{"formula": "lanthanum copper oxysulfide", "sg": "P4/nmm", "case": "ε_biax = +0.5% in the (110) plane", "xc": "PW91", "hole mass (harmonic mean over directions) [m_e]": 0.806}
{"formula": "TiSiC2", "sg": "P63mc", "case": "(11-20)-plane biaxial strain: +1.6%, cell clamped out of plane", "xc": "SCAN", "hole mass (harmonic mean over directions) [m_e]": 1.495, "energy relative to the unstrained cell [meV/atom]": 8.387, "mean in-plane stress, positive in tension [GPa]": 7.011}
{"formula": "Sc2Ge2Te5", "sg": "P-3m1", "xc": "LDA (VWN)", "hole mass (harmonic mean over directions) [m_e]": 0.789}
{"formula": "BaCaZr2O6", "sg": "I-42m", "xc": "r2SCAN", "remark": "doubtful", "hole mass (harmonic mean over directions) [m_e]": 1.367}
{"formula": "In6AlGaSe8", "sg": "Amm2", "case": "keeping the In6AlGaTe8 lattice", "xc": "PBE", "hole mass (harmonic mean over directions) [m_e]": 0.812}
{"formula": "rutile titanium dioxide", "case": "under +2.25% shear between [100] and [001]", "experimental value": "unstrained TiO2 (anatase, I41/amd): hole mass 0.8 m_e (298 K)", "xc": "GFN1-xTB (tight binding)", "hole mass (harmonic mean over directions) [m_e]": 0.857, "energy relative to the unstrained cell [meV/atom]": 1.498, "shear stress [GPa]": 2.303}
{"formula": "Sn3GeO8", "sg": "C2/m", "xc": "PBEsol", "hole mass (harmonic mean over directions) [m_e]": 1.432}
{"formula": "HfZrNi2Sn2", "sg": "R3m", "case": "+2% axial strain along [0001] at fixed cross-section", "xc": "PBE", "hole mass (harmonic mean over directions) [m_e]": 0.585, "energy relative to the unstrained cell [meV/atom]": 5.227, "uniaxial stress, positive in tension [GPa]": 4.168}